Calculated properties

amorphous SiO2 layer between (001)-oriented TiN electrodes with an additional 1.7 oxygen atoms per square nanometre, Si atom (bonded to 3 O at 1.66 to 1.74 Å and 1 Ti at 2.78 Å; 1.2 Å from the defect's centre; 2.6 Å into the amorphous SiO2 from the electrode's outer plane) at an O vacancy (1.9 Å into the amorphous SiO2 from the electrode's outer plane) in a stack by r2SCAN ΔSCF (remark: atoms' shifts narrowly missed their lab check; one small model of the interface; the oxide's binding energies are probably too high) => Si 2p CEBE (zero at EF, scale calibrated to one measured line) 101.53 eV